Computed values

cyclo[C(CH2O)CHCHCHCH]* on Rh(100) was studied in r2SCAN+rVV10//rev-vdW-DF2 (remark: the same calculation in rev-vdW-DF2 missed its lab check), where its formation energy relative to H2O(g), CH4(g) and H2(g) equals 4.82 eV.